Simulation summary

Crystal & Space group & Theory & Volumetric mass density [g/cm3] & Energy relative to competing phases [meV per atom] & Cohesive energy (E$_{coh}$) [eV/atom] \\
\hline
Zn$_3$BaO$_4$ & Pmn2$_1$, #31 & r2SCAN & 5.82 & 59 & 4.12 \\
GaZn$_2$CuTe$_4$ & I$\bar{4}$2m, #121 & r2SCAN+rVV10 & 5.85 & 5 & 2.99 \\